Stillinger-Weber (force field) gives orthorhombic Cd2ZnSeTe2 [Imm2, No. 44] (+4.5% shear deformation between [010] and [001]) a strain energy per atom of 5.448 meV atom⁻¹ and a shear stress component of 1.296 GPa.
SevenNet-l3i5+D3(BJ) (machine-learned potential) predicts that In2SeS [P-6m2] (-0.8% biaxial strain in the (0001) plane) has a strain energy per atom of 1.060 meV atom⁻¹ and a direction-averaged in-plane stress σip (positive for tension) of -0.760 GPa.
GFN1-xTB (tight binding) gives tetragonal Ga2AlP3 [I-4m2, No. 119] (-0.5% strain applied along the [100] axis) a strain energy per atom of 0.172 meV atom⁻¹ and an applied uniaxial stress (σ > 0 for tension) of -0.512 GPa.
PET-MAD-S 1.6 (machine-learned potential) predicts that ThCr2Si2-type BaRh2As2 (+1% strain applied along the [100] axis) has a strain energy per atom of 0.661 meV atom⁻¹ and an applied uniaxial stress (σ > 0 for tension) of 1.053 GPa.
non-SCC DFTB (tight binding) predicts that w-BN [P6_3mc, No. 186] (ε_biax = +2% in the (11-20) plane, all other strains zero) has a strain energy per atom of 10.79 meV atom⁻¹ and a direction-averaged in-plane stress σip (positive for tension) of 12.83 GPa.
GGA-PBE gives tetragonal Y2ScInN4 [I4/mmm, No. 139] ((110) in-plane biaxial strain of -1%) a strain energy per atom of 3.035 meV atom⁻¹ and a direction-averaged in-plane stress σip (positive for tension) of -3.620 GPa.
GGA-PBEsol predicts that hexagonal ordered Mg0.5Zn0.5Se [P6_3mc, No. 186] ((0001) in-plane biaxial strain of +3.6%) has a strain energy per atom of 17.38 meV atom⁻¹ and a direction-averaged in-plane stress σip (positive for tension) of 2.890 GPa.
GGA-PBE predicts that monoclinic Y2GeSiO7 [Cm, No. 8] (-1.5% strain applied along the [001] axis) has a strain energy per atom of 1.127 meV atom⁻¹ and an applied uniaxial stress (σ > 0 for tension) of -1.621 GPa.